Computed values

1. KAg2PO3S in Cm, No. 8: r²SCAN effective mass of electrons 0.34 m_0
2. BaCdO2 in Pnma, No. 62, lattice parameters set to SrCdO2 values: HSE computed lowest direct bandgap 2.671 eV
3. ordered KLiS0.5Se0.5 in P4mm, No. 99: BLYP computed energy gap 2.75 eV
4. CN6O in Pnma, at 2 GPa: HSE06+D3(BJ) computed lowest direct bandgap 4.938 eV
5. ordered Cd0.75Hg0.25S0.25Te0.75 in Pm, No. 6, P = 6 GPa: HSE lattice parameter a 7.150 Å, lattice parameter b 4.350 Å, cell parameter along the c axis 7.544 Å, crystal density 6.742 g/cm³, mean distance to the closest neighbouring atom 2.605 Å, shortest S nearest-neighbour distance 2.481 Å
6. AuSb in I4/mmm, No. 139: RPA@r2SCAN formation energy per atom 0.03 eV per atom
7. Ba3Mg3SbAs2H3 in R3, No. 146: HSE computed energy gap 2.38 eV
8. Ge5Si3 in Pm: Tersoff (force field) lowest optical phonon frequency at Γ (imaginary shown as negative) 116.2 cm^-1
9. MgCa4O5 in I4/m, No. 87: r²SCAN mean atomic volume 12.9 Å³ per atom
10. ordered HgSe0.5Te0.5 in P3m1, No. 156: BEEF-vdW computed energy gap 0.00 eV
11. AgYAl in P6_3/mmc, No. 194, lattice parameters set to MgYAl values: OFR2 mean density of states in a window of roughly ±0.2 eV centred on EF 0.613 states/eV per atom
12. TaWRu4Rh2 in C2/m, No. 12: r2SCAN+SOC mean density of states in a window of roughly ±0.2 eV centred on EF 0.843 states/eV per atom